[PBEsol] SiO₂(101) (α-cristobalite, 4.9 single silanols/nm²), band of the O-H stretch of OH bonded to Si (one mode per cell) at the reacting site after the step Hf-O-H* + ZrCl4 → Hf-O-ZrCl3* + HCl (earlier: HfCl4 binds at O-H and loses Cl as HCl, then H2O replaces the grafted group's Cl with OH, releasing HCl (three times)), simulation cell of 1.6 nm² (remark: not checked against measurements; the product may have lower forms; rough, from few k-points): infrared intensity (per cell, summed over both in-plane directions) = 320 km/mol
[PBEsol on HSE06 geometries] AlN (aluminum nitride), Ca–Zr complex (CaAl–ZrAl), charge +1, spin 1/2, about C1 symmetry, nucleus: Ca with 5 N at 2.16 to 2.76 Å, part of the defect, 2.19 Å from the atom with the most spin: net spin on the atom (in its Voronoi cell) = 0.046 electrons
[RPBE//rev-vdW-DF2] reaction MoOCl4(g) + Si2Cl6(g) + 6 H2(g) → MoSi2(s) + 10 HCl(g) + H2O(g) (remark: this method missed its lab check, putting depositions too far uphill): electronic reaction energy = 3.29 eV, reaction free energy with each gas at 1 bar (200 °C) = 1.24 eV, reaction free energy with each gas at 1 bar (300 °C) = 0.78 eV, reaction free energy with each gas at 1 bar (400 °C) = 0.33 eV
[r2SCAN] a-InGaZnO (In:Ga:Zn = 2:1:3), Zn atom (bonded to 4 O; 3.64 Å from the defect) at interstitial H (charge -1; as a hydroxyl; nearest metals Zn at 2.4 Å, Ga at 2.4 Å, In at 2.6 Å, In at 2.8 Å and Zn at 3.0 Å) (remark: not checked against measurements; a learned potential made the glass; metals trap two of the electrons, and in HSE06 such forms are almost never as stable as charge +1; without the cell's charged background, about 0.2 eV higher per unit of positive charge; with the core hole its sign may differ): initial-state Zn 1s binding-energy shift (relative to its element's mean in the defect-free film) = -0.69 eV, initial-state Zn 1s binding-energy shift (relative to the same atom without the defect) = -0.38 eV
[HSE06 on r²SCAN geometries] amorphous In-Ga oxide (In:Ga = 1:5), Ga atom (with a share of the trapped electrons; neighbours O at 1.85, 1.86 and 1.92 Å; nearest metal Ga at 2.44 Å; 4.18 Å from the defect) at interstitial H (charge -1; as a hydroxyl; nearest metals Ga at 2.6 Å, Ga at 2.6 Å, Ga at 2.7 Å, Ga at 2.8 Å and Ga at 3.0 Å) (remark: such values missed their lab check; a learned potential made the glass; metals trap two of the electrons, and in HSE06 such forms are almost never as stable as charge +1; includes a lasting rearrangement of the glass): quadrupole coupling C_Q of ⁷¹Ga = -20.8 MHz, field-gradient asymmetry η = 0.40
[G0W0@ωB97X-D3(BJ)//ωB97X-D3(BJ)] gaseous BHFCl, name: chlorofluoroborane: binding energy of occupied level 1 (counted from the highest, with levels of like energy grouped) = 12.5 eV, binding energy of occupied level 2 (counted from the highest, with levels of like energy grouped) = 13.0 eV, binding energy of occupied level 3 (counted from the highest, with levels of like energy grouped) = 13.8 eV, binding energy of occupied level 4 (counted from the highest, with levels of like energy grouped) = 16.8 eV, binding energy of occupied level 5 (counted from the highest, with levels of like energy grouped) = 17.1 eV, binding energy of occupied level 6 (counted from the highest, with levels of like energy grouped) = 17.7 eV
[HSE06] Zn₄SeS₃ (No. 215), B on the Se site (BSe), ordered structure, atoms exchanged with the bulk elements (remark: not checked against measurements): formation energy with Fermi level in mid gap = 6.05 eV, most stable charge with Fermi level in mid gap = -1 e, formation energy with Fermi level at valence band top (charge +3) = 2.81 eV, formation energy with Fermi level at valence band top (charge +1) = 5.09 eV, formation energy with Fermi level at valence band top (charge -1) = 7.57 eV, formation energy with Fermi level at valence band top (charge -2) = 9.96 eV
[r2SCAN] amorphous ternary oxide containing indium and zinc in a mole ratio of 2 to 1, In atom (bonded to 5 O; 3.81 Å from the defect) at an O vacancy (charge 0; the missing O was bonded to 3 In and 1 Zn; nearest metals In at 1.7 Å, In at 2.2 Å, Zn at 2.3 Å, In at 2.7 Å and Zn at 3.4 Å) (remark: not checked against measurements; a learned potential made the glass; it may ionize in a larger cell; with the core hole its sign may differ): initial-state In 1s binding-energy shift (relative to its element's mean in the defect-free film) = -0.60 eV, initial-state In 1s binding-energy shift (relative to the same atom without the defect) = -0.07 eV
[r²SCAN+rVV10] bare GaSb(110), etch step *Ga + *SbH2 + HBr(g) → *Ga-Br + SbH3(g) (HBr turning SbH2 into SbH3; once the site has reacted with 2 HBr), 1.58 nm² cell (remark: its k-points omit Γ, so the gap may be too wide): highest occupied level of the slab (before the step, relative to vacuum) = -5.47 eV, lowest unoccupied level of the slab (before the step, relative to vacuum) = -4.16 eV, highest occupied level of the slab (after the step, with any gaseous product gone, relative to vacuum) = -5.75 eV, lowest unoccupied level of the slab (after the step, with any gaseous product gone, relative to vacuum) = -4.50 eV
[RPBE + dilute-defect thermodynamics] Pt-Al compound PtAl (No. 198), additional atom of aluminum, Pt-site kick-out, with the displaced Pt kept in the cell (remark: not checked against measurements; a host atom left its site as it relaxed; may not be converged with the cell's size): effective formation energy at low temperature (stoichiometric crystal) = 4.31 eV
[ωB97M-V//r²SCAN+rVV10] hydroxylated h-La₂O₃(0001) with 10.0 OH/nm², reaction OH* + H2O2 → OOH* + H2O (surface group's replacement), surface supercell of 1.20 nm² (remark: not checked against measurements; the product isn't quite the equation's): reaction energy (from the separated reactants to the separated products) = -0.37 eV, reaction energy (from the separated reactants to the adsorbed products, before desorption) = -0.67 eV, desorption energy of the gaseous product = 0.31 eV
[ωB97M-V//r²SCAN+rVV10] otherwise unpassivated AlAs(110) surface, reaction H2(g) + Cl* → H* + HCl(g) (exchange with a surface group; the molecule's H atom bonds to the surface group's Cl atom, and the rest of the molecule stays on the surface) at a surface Al atom, H bonded to a neighbouring As, A = 1.36 nm² per cell (remark: not checked against measurements; the products lie above the transition state; the saddle covers only part of the step): activation barrier (from the adsorbed state) = 0.92 eV, transition-state energy (relative to the separated reactants) = 0.73 eV, overall barrier (largest rise from any state to a later one, desorption included) = 1.74 eV
[r²SCAN+rVV10] amorphous SiC:H with a hydrogen content of 42 at.% (simulation cell Si₄₀C₄₄H₆₀), reaction Si-H + H2S → Si-SH + H2 of one molecule with one Si-H bond, one typical 1.49 Å Si–H bond, bonded neighbours: 2 H and 2 C for the target Si, 1 Si for the outgoing H (remark: barely checked against measurements; the glass is a bond-switching model; probably about 0.2 eV too low, to judge by coupled cluster on molecules): transition-state energy (relative to the free gas and the empty glass) = 2.40 eV, activation barrier (from the molecule's lowest state beside the bond) = 2.10 eV
[r²SCAN+rVV10] bare α-Al2O3(0001), Ti atom (bonded to 4 O, and to 3 O of the surface) of intact adsorbed Ti(OMe)4, coverage 0.73 per nm²: shortest bond length Ti-O = 1.84 Å, longest bond length Ti-O = 2.05 Å, shortest bond length Ti-O (to the surface) = 2.16 Å, longest bond length Ti-O (to the surface) = 2.23 Å, height above the adsorbate-free surface's top heavy atom = 1.6 Å
[r²SCAN+rVV10] (0001) face of beta-Si₃N₄ carrying 6.0 NH₂ sites and 6.0 NH sites per nm², band of the antisymmetric N-H stretch of weakly hydrogen-bonded NH2 bonded to Si (2 modes per cell) at the reacting site after the step Ru(dmbd)(CO)3 → Ru(dmbd)(CO)2* + CO (dmbd = 2,3-dimethylbutadiene), simulation cell of 1.5 nm² (remark: such values missed their lab check in r2SCAN+rVV10; the product may have lower forms): harmonic wavenumber of the band's lowest mode = 3604 cm-1, harmonic wavenumber of the band's highest mode = 3631 cm-1
[CCSD(T)//ωB97X-D3(BJ)] protonolysis reaction SiF(OCH₃)₃(g) + CH₃OH(g) → Si(OCH₃)₄(g) + HF(g): reaction enthalpy at 298 K = 35.0 kJ/mol
[RPBE on rescaled r²SCAN geometries] Ti (P63/mmc), free-standing 3.94 nm thick (0001) film, 17 atomic layers, 300 K, current along [1-100] (remark: not checked against measurements; functionals differ widely on its moments): ballistic conductance per width (Fermi level shifted by -0.2 eV) = 28.4 G₀/nm, ballistic conductance per width (Fermi level shifted by -0.1 eV) = 28.0 G₀/nm, ballistic conductance per width (Fermi level shifted by +0.1 eV) = 37.8 G₀/nm, ballistic conductance per width (Fermi level shifted by +0.2 eV) = 50.3 G₀/nm
[r2SCAN] amorphous ternary oxide containing gallium and zinc in a mole ratio of 2 to 1, O atom (bonded to 2 Ga and 1 Zn at 1.79 to 1.97 Å), defect-free, melt-quenched sample 7 (remark: such values missed their lab check; a learned potential made the glass; the sign means little, as η is near 1): quadrupole coupling C_Q of ¹⁷O = 5.18 MHz, field-gradient asymmetry η = 0.93
[HSE06] zinc-blende ZnS (F-43m), Ag on Zn's site next to Al on Zn's site, in its lowest form at each charge (remark: not checked against measurements): relaxation volume (charge 0) = 7.2 Å³, slope of the formation energy with tensile biaxial strain in the (001) plane (charge 0, minimum over orientations) = -32 meV/%, slope of the formation energy with tensile biaxial strain in the (001) plane (charge 0, maximum over orientations) = -26 meV/%, slope of the formation energy with tensile strain under uniaxial stress along [110] (charge 0, minimum over orientations) = -17 meV/%, slope of the formation energy with tensile strain under uniaxial stress along [110] (charge 0, maximum over orientations) = -12 meV/%
[HSE06 (partly with r²SCAN force constants) + T-matrix and Boltzmann transport] MgO (Fm-3m), Pd on Mg's site, neutral, 2 unpaired electrons, 1e20 defects/cm³ (remark: the same calculation in r2SCAN missed its lab check; leaves out scattering by the defect's spin or reorientation): reduction of the lattice thermal conductivity at 300 K = 23 %, added thermal resistivity at 300 K = 5.6 m K/kW
[transition-state theory on r²SCAN+rVV10 with PBEsol's prefactor] Ni adatom on Zr(0001) (remark: this method missed its lab check on barriers; the adatom is metastable, as it's lower once it enters or rearranges the surface; the slab's magnetism may be an artefact): rate per path of hopping in the easiest direction (25 °C) = 1.1e+09 s⁻¹, rate per path of hopping in the easiest direction (100 °C) = 5.6e+09 s⁻¹, rate per path of hopping in the easiest direction (250 °C) = 3.6e+10 s⁻¹, rate per path of hopping in the easiest direction (400 °C) = 1e+11 s⁻¹
[transition-state theory on RPBE with PBEsol's prefactor] Ru/Pt(111) (single adatom, 1.5% biaxial tensile strain) (remark: not checked against measurements): rate per path of hopping in the easiest direction (25 °C) = 8.7e+06 s⁻¹, rate per path of hopping in the easiest direction (100 °C) = 1.2e+08 s⁻¹, rate per path of hopping in the easiest direction (250 °C) = 2.4e+09 s⁻¹, rate per path of hopping in the easiest direction (400 °C) = 1.3e+10 s⁻¹
[HSE06 on r²SCAN+rVV10 geometries] a bilayer of BiTeCl (Te-Bi-Cl from the bottom) in AbC BaC stacking, sites lettered from the bottom, anions in capitals (remark: not checked against measurements): valence band maximum relative to the vacuum above (at 0.24 of the way from Γ to K) = -7.368 eV, share of the valence band maximum on layer 1 from the bottom = 5 %, share of the valence band maximum on layer 2 from the bottom = 95 %, conduction band minimum relative to the vacuum above (at Γ) = -5.853 eV, share of the conduction band minimum on layer 1 from the bottom = 94 %, share of the conduction band minimum on layer 2 from the bottom = 6 %
[r²SCAN on PBEsol geometries] Ta (tantalum) (No. 229), randomly distributed substitutional Mg on Ta sites, defect-to-lattice-site ratio 3.0:100: rough share of the projected density of states at the Fermi level (on Ta) = 100 %, rough share of the projected density of states at the Fermi level (on Mg) = 0.0 %
[RPBE//r²SCAN+rVV10] amorphous Si2N2O with 1.7 NH2, 3.4 OH and 3.4 NH per nm², etch step (*O)Si(OH)3 + H2O(g) → *OH + Si(OH)4(g) (H2O breaking the last Si-O back bond, with a neighbouring group of the surface as the proton's relay; once the site has reacted with 2 H2O), at the Si that starts bonded to O at 1.62, O at 1.62, O at 1.63 and O at 1.63 Å, whose 1.62 Å bond breaks, 1.18 nm² cell (remark: not checked against measurements; one patch of a glass that a learned potential made; one site of one small amorphous model; the surface is metastable, as it has a lower form): adsorption energy before reaction (negative if bound) = -0.01 eV, reaction energy (from the separated reactants to the separated products, at the best site found) = 0.26 eV
[HSE06] h-boron nitride (No. 194), C–C complex (CB–CB), at the measured lattice, charge +1, spin 1/2, about C2v symmetry, nucleus: C with 3 N at 1.39 Å, part of the defect and with the most spin, mean of 2 alike: principal ¹³C hyperfine value (smallest in size) = 8.59 MHz, principal ¹³C hyperfine value (middle in size) = 9.26 MHz, principal ¹³C hyperfine value (largest in size) = 129 MHz, core-polarization part of the isotropic ¹³C hyperfine coupling = -49.8 MHz
[r²SCAN ΔSCF on HSE06 geometries] amorphous Al2O3 on amorphous InGaZnO4, added S atom (bonded to 3 Ga at 2.24 to 2.59 Å and 1 Zn at 2.27 Å; 2.6 Å into the amorphous InGaZnO4 from the interface) at an O vacancy with added S (charge 0; 2.6 Å into the amorphous InGaZnO4 from the interface) in a stack (remark: atoms' shifts narrowly missed their lab check; one small model of the interface): core-level S 2p3/2 binding energy (from the valence band maximum of amorphous InGaZnO4, calibrated to one measured line) = 160.06 eV
[ωB97M-V//ωB97X-D3(BJ)] gaseous Y(OH)(OiPr), name: hydroxo(isopropoxo)yttrium (remark: not checked against measurements): adiabatic electron affinity = 0.79 eV
[HSE06 ΔSCF on r²SCAN+rVV10 geometries] bare, unpassivated (110) InP, surface In atom (bonded to 3 P, and to N of the adsorbate; 0.3 Å below the adsorbate-free surface's top heavy atom) beside intact adsorbed SiMe3(NMe2), adsorbed at a surface density of 0.68 × 10¹⁴ per cm² (remark: its lab check passed, but had no case like this): core-level In 3d5/2 binding-energy shift (relative to the substrate's own line) = 0.07 eV
[r2SCAN] amorphous ternary oxide containing indium and gallium in a mole ratio of 1 to 2, O atom (bonded to 1 In and 2 Ga at 1.85 to 2.05 Å), defect-free, melt-quenched sample 4 (remark: such values missed their lab check; a learned potential made the glass): quadrupole coupling C_Q of ¹⁷O = 5.22 MHz, field-gradient asymmetry η = 0.32
[rev-vdW-DF2 on r²SCAN+rVV10 geometries] SiN:H (Si-rich, amorphous, H content 13 at.%, model Si₅₂N₅₆H₁₆), reaction Si-H + HBr → Si-Br + H2 of one molecule with one Si-H bond, at one 1.5 Å bond picked for a low transition state and for a low product, with the attacked Si bonded to 1 H, 2 N and 1 Si, and the leaving H to 1 Si (remark: barely checked against measurements; the glass is a bond-switching model; probably about 0.2 eV too low, to judge by coupled cluster on molecules): transition-state energy (relative to the free gas and the empty glass) = -0.12 eV, activation barrier (from the molecule's lowest state beside the bond) = 0.17 eV
[harmonic transition-state theory on RPBE//rev-vdW-DF2] the reaction CHNH* → CNH* + H* on Al-terminated Ni2Al3(10-11): log10 of the forward rate constant in s⁻¹ (200 °C) = -6.9, log10 of the forward rate constant in s⁻¹ (300 °C) = -3.3, log10 of the forward rate constant in s⁻¹ (400 °C) = -0.8, log10 of the backward rate constant in s⁻¹ (300 °C, per site at unit coverages) = 2.4